DFT results

When monoclinic copper(I) chromite (C2/m) (under uniaxial strain of +2.4% in the [001] direction) is calculated with GGA-PBEsol, the calculated E_gap is 1.11 eV. Experiment gives unstrained CuCrO2 (R-3m) a band gap of 3.2 eV. We ran LDA on BaSrZr2O6 (Imm2) (at 16 GPa) (remark: doubtful) and found that its directional harmonic mean hole mass ⟨1/m_h*⟩⁻¹ is 7.369 m0. We ran GGA-PBEsol on ScAlO3 (R3c) (remark: doubtful) and found that its CBM effective mass is 2.79 m0. We ran GGA-PBE on orthorhombic SmNiSn4 (Cmcm) and found that its formation energy from the elements is -0.34 eV per atom. When rhombohedral graphite (C) (R-3m) (+1% biaxial strain in the (0001) plane) is calculated with r2SCAN+rVV10, the calculated E_gap is 0.00 eV. When unstrained C (diamond, Fd-3m) is measured, the band gap is 5.5 eV (298 K). We ran HSE06+D3(BJ) on cubic Ge5C3 (P-43m) and found that its calculated E_gap is 0.00 eV. We ran LDA on CoMg5O6 (P3m1) (remark: doubtful: it includes the strain energy of another functional's geometry) and found that its formation energy from the elements is -2.55 eV per atom. We ran r²SCAN on tetragonal YRu2P2 (I4/mmm) (under uniaxial strain of -1% in the [001] direction) and found that its average Poisson strain is 0.196 %. When zinc-blende gallium bismide is calculated with GGA-PBEsol (remark: without LO-TO splitting), the highest-frequency Γ mode without LO–TO splitting is 179 1/cm. We ran revPBE on trigonal PdPtTe2 (P-3m1) and found that its DOS within ~0.2 eV of E_F is 0.505 states/eV per atom. When tetragonal Sr2TiSnO6 (I4/m) is calculated with GGA-PBEsol (remark: doubtful), the directional harmonic mean hole mass ⟨1/m_h*⟩⁻¹ is 1.703 m0. We ran GGA-PBEsol on tetragonal BaSc2HfO6 (I-42m) and found that its mean atomic volume is 12.6 Å^3/atom. We ran GLLB-SC on a two-dimensional structure of PbSnS2 (isotropic in-plane strain of -0.75%) and found that its directional harmonic mean hole mass ⟨1/m_h*⟩⁻¹ is 0.392 m0. We ran PET-OMAD-S (machine-learned potential) on trigonal MgCdZnSe3 (P3m1) and found that its bulk modulus K is 52 GPa. We ran PET-OMat-S (machine-learned potential) on hexagonal Co6Ge2Si (P-6) (remark: without LO-TO splitting) and found that its highest-frequency Γ mode without LO–TO splitting is 374 1/cm. When cubic LiW2O4 (Fd-3m) is calculated with r²SCAN, the DOS within ~0.4 eV of E_F is 0.381 states/eV per atom.